DFT results

Compound, System, Theory, Remark, FK-model line energy of a shear stacking boundary [eV/nm], FK-model line energy of a tensile stacking boundary [eV/nm], Frenkel–Kontorova soliton width for a tensile wall [nm]
a bilayer of WSSe (S-W-Se from the bottom) on WSSe (Se-W-S from the bottom) sliding from AbA BcB to AbA CaC stacking, "at +4% biaxial strain, sites lettered from the bottom, anions in capitals", optB86b-vdW, not checked against measurements; sensitive to the choice of valence shells, 0.895, 1.417, 5.69
antiparallel bilayer MgI2 sliding from AbC AcB to AbC BaC stacking, "stacking listed bottom to top, anions in uppercase", optB86b-vdW, not checked against measurements; sensitive to the choice of valence shells, 0.440, 0.723, 5.34
"AbbA BccB → AbbA CaaC sliding transition in GaSe-type Ga2SeTe bilayers with Se faces at the interface (Te-Ga-Ga-Se below, Se-Ga-Ga-Te above)", "stacking listed bottom to top, anions in uppercase", r²SCAN+rVV10, not checked against measurements, 0.724, 1.176, 6.55
bilayer of H-MoSTe (Te-Mo-S from the bottom) on H-MoSTe (S-Mo-Te from the bottom) sliding from AbA BcB to AbA CaC stacking, "stacking listed bottom to top, anions in uppercase", optB86b-vdW, not checked against measurements; sensitive to the choice of valence shells, 0.837, 1.333, 6.50